Calculated properties

At the r2SCAN level, V4Mo2MnFe (Pmm2, no. 25) shows a GH of 102.9 GPa, a VRH Young's modulus of 270.5 GPa, a ΔE_mix vs. Pmma V2MoMn and Pmma V2MoFe of 25.53 meV per atom, a Hill-averaged Poisson ratio of 0.314, a longitudinal wave speed cL in a polycrystal of 6.848 km/s and a shear sound speed (polycrystalline) of 3.564 km/s.
At the PET-OMAD-S (machine-learned potential) level, WRuCu2Al6 (Amm2) shows a GH of 43.00 GPa, a VRH Young's modulus of 116.9 GPa, a Hill-averaged Poisson ratio of 0.359, a longitudinal wave speed cL in a polycrystal of 5.350 km/s, a shear sound speed (polycrystalline) of 2.508 km/s and a Debye temperature (elastic) of 349.2 K.
According to MACE-MPA-0 (machine-learned potential), Mg3Au2In2Ge2 (Cm, no. 8) has a GH of 10.08 GPa, a VRH Young's modulus of 28.35 GPa, an ω_max(Γ) of the simulation cell of 218.0 cm-1, a Hill-averaged Poisson ratio of 0.406, a longitudinal wave speed cL in a polycrystal of 2.968 km/s and a shear sound speed (polycrystalline) of 1.179 km/s.
At the EAM (force field) level, MgPt3 (Cmmm, no. 65) (remark: doubtful: it relaxed to a cell whose proportions differ from the given one's by over 8%) shows a GH of 46.24 GPa, a VRH Young's modulus of 128.7 GPa and a Hill-averaged Poisson ratio of 0.392.
According to SevenNet-0 (machine-learned potential), La2Zn2CdGa2 (C2/m, no. 12) has a GH of 14.20 GPa, a VRH Young's modulus of 39.38 GPa, an ω_max(Γ) of the simulation cell of 148.9 cm-1, a ΔE_mix vs. C2/m La2Zn3Ga2 and C2/m La2Cd3Ga2 of -17.40 meV per atom, a Hill-averaged Poisson ratio of 0.387 and a longitudinal wave speed cL in a polycrystal of 3.345 km/s.
At the PET-OMAD-S+D3(BJ) (machine-learned potential) level, Mg6SeS5 (Pm, no. 6) shows a GH of 14.84 GPa, a VRH Young's modulus of 41.00 GPa, an ω_max(Γ) of the simulation cell of 372.1 cm-1, a ΔE_mix vs. R3m MgSe and R3m MgS of 3.930 meV per atom, a Hill-averaged Poisson ratio of 0.381 and a longitudinal wave speed cL in a polycrystal of 5.700 km/s.
At the PET-MAD-S 1.6+D3(BJ) (machine-learned potential) level, ScBi2SbSe6 (Cm) shows a GH of 21.95 GPa, a VRH Young's modulus of 54.52 GPa and a Hill-averaged Poisson ratio of 0.242.
According to PET-OMat-S (machine-learned potential), Ti4VMo (Amm2, no. 38) (remark: doubtful: the cell is unstable against strain in DFT) has a GH of 21.03 GPa, a VRH Young's modulus of 59.54 GPa, a Hill-averaged Poisson ratio of 0.415, a longitudinal wave speed cL in a polycrystal of 5.020 km/s, a shear sound speed (polycrystalline) of 1.909 km/s and a Debye temperature (elastic) of 254.7 K.
At the MACE-MPA-0 (machine-learned potential) level, Ag4CuAl3 (P2/m, no. 10) shows a GH of 26.10 GPa, a VRH Young's modulus of 71.32 GPa, a Hill-averaged Poisson ratio of 0.366, a longitudinal wave speed cL in a polycrystal of 4.077 km/s, a shear sound speed (polycrystalline) of 1.872 km/s and a Debye temperature (elastic) of 249.0 K.
According to PBEsol, Ru3Ge (P63/mmc, no. 194) has a GH of 23.27 GPa, a VRH Young's modulus of 67.94 GPa, an elastic constant C11 of 316.0 GPa, an elastic constant C12 of 290.9 GPa, an elastic constant C13 of 209.3 GPa and an elastic constant C33 of 469.6 GPa.
At the PET-OMat-S (machine-learned potential) level, Sc3Mn2IrSnGe2 (Amm2) shows a GH of 48.36 GPa, a VRH Young's modulus of 123.3 GPa, an ω_max(Γ) of the simulation cell of 256.0 cm-1, a ΔE_mix vs. Amm2 Sc3Mn2IrGe3 and Amm2 Sc3Mn2IrSn3 of 25.95 meV per atom, a Hill-averaged Poisson ratio of 0.275 and a longitudinal wave speed cL in a polycrystal of 4.626 km/s.
At the PET-OMat-S (machine-learned potential) level, Pd2Si (Fm-3m, no. 225) shows a GH of 35.36 GPa, a VRH Young's modulus of 98.66 GPa, an elastic constant C11 of 195.5 GPa, an elastic constant C12 of 137.7 GPa, an elastic constant C44 of 40.46 GPa and a Hill-averaged Poisson ratio of 0.395.
According to PET-OMat-S (machine-learned potential), YPtNi (P-62m, no. 189) has a GH of 43.45 GPa, a VRH Young's modulus of 117.1 GPa, an elastic constant C11 of 180.7 GPa, an elastic constant C12 of 107.5 GPa, an elastic constant C13 of 97.40 GPa and an elastic constant C33 of 185.2 GPa.
At the PET-MAD-S 1.6 (machine-learned potential) level, TlHfSe2Cl (P21/m, no. 11) shows a GH of 12.23 GPa, a VRH Young's modulus of 32.13 GPa, a Hill-averaged Poisson ratio of 0.314, a longitudinal wave speed cL in a polycrystal of 2.617 km/s, a shear sound speed (polycrystalline) of 1.363 km/s and a Debye temperature (elastic) of 147.7 K.
At the BLYP level, LaNiBi (F-43m, no. 216) shows a GH of 29.20 GPa, a VRH Young's modulus of 75.34 GPa, an elastic constant C11 of 126.9 GPa, an elastic constant C12 of 26.23 GPa, an elastic constant C44 of 19.95 GPa and a Hill-averaged Poisson ratio of 0.290.
At the PET-OMat-S (machine-learned potential) level, Ru2RhCo2Al5 (Pm, no. 6) shows a GH of 110.3 GPa, a VRH Young's modulus of 276.0 GPa, an ω_max(Γ) of the simulation cell of 395.1 cm-1, a ΔE_mix vs. P2/m Ru3Co2Al5 and P2/m Rh3Co2Al5 of -19.37 meV per atom, a Hill-averaged Poisson ratio of 0.252 and a longitudinal wave speed cL in a polycrystal of 6.780 km/s.
According to MACE-MPA-0 (machine-learned potential), Mn3Cr3Fe5Si5 (R3m, no. 160) has a GH of 95.65 GPa, a VRH Young's modulus of 243.6 GPa, an ω_max(Γ) of the simulation cell of 376.3 cm-1, a ΔE_mix vs. Pm-3m Mn3Fe8Si5 and Pm-3m Mn3Cr8Si5 of -21.55 meV per atom, a Hill-averaged Poisson ratio of 0.273 and a longitudinal wave speed cL in a polycrystal of 6.671 km/s.
According to PET-MAD-S 1.6 (machine-learned potential), NaCu3Hg2Ge2S8 (C2, no. 5) has a GH of 21.87 GPa, a VRH Young's modulus of 58.66 GPa, an ω_max(Γ) of the simulation cell of 377.2 cm-1, a ΔE_mix vs. I-42m Na2HgGeS4 and I-42m Cu2HgGeS4 of 19.88 meV per atom, a Hill-averaged Poisson ratio of 0.341 and a longitudinal wave speed cL in a polycrystal of 4.250 km/s.
According to Stillinger-Weber (force field), HgZn2S3 (R3m, no. 160) has a GH of 27.00 GPa, a VRH Young's modulus of 73.32 GPa, an elastic constant C11 of 128.2 GPa, an elastic constant C12 of 66.88 GPa, an elastic constant C13 of 64.10 GPa and an elastic constant C33 of 126.7 GPa.
According to PBEsol, PbNbF6 (Fm-3m, no. 225) has a GH of 13.42 GPa, a VRH Young's modulus of 37.06 GPa, an elastic constant C11 of 124.0 GPa, an elastic constant C12 of 15.78 GPa, an elastic constant C44 of 2.34 GPa and a Hill-averaged Poisson ratio of 0.381.
According to SevenNet-l3i5+D3(BJ) (machine-learned potential), Sb2SnSe5 (P1, no. 1) has a GH of 5.19 GPa, a VRH Young's modulus of 13.75 GPa, a Hill-averaged Poisson ratio of 0.323, a longitudinal wave speed cL in a polycrystal of 1.990 km/s, a shear sound speed (polycrystalline) of 1.017 km/s and a Debye temperature (elastic) of 107.6 K.
According to HSE06, Hf2Ni2AlAs (I-42d) has a GH of 86.39 GPa, a VRH Young's modulus of 216.4 GPa, an elastic constant C11 of 262.6 GPa, an elastic constant C12 of 88.48 GPa, an elastic constant C13 of 89.62 GPa and an elastic constant C33 of 251.4 GPa.
At the SevenNet-0 (machine-learned potential) level, Sr2Li3AgAl2Se8 (P2, no. 3) (remark: doubtful) shows a GH of 10.73 GPa, a VRH Young's modulus of 28.61 GPa, an ω_max(Γ) of the simulation cell of 337.2 cm-1, a ΔE_mix vs. I222 SrAg2AlSe4 and I222 SrLi2AlSe4 of -2.891 meV per atom, a Hill-averaged Poisson ratio of 0.334 and a longitudinal wave speed cL in a polycrystal of 3.249 km/s.
At the PET-OMat-S (machine-learned potential) level, BaIr8P4 (I4/m) shows a GH of 71.66 GPa, a VRH Young's modulus of 192.0 GPa, an elastic constant C11 of 298.5 GPa, an elastic constant C12 of 163.4 GPa, an elastic constant C13 of 155.3 GPa and an elastic constant C33 of 256.6 GPa.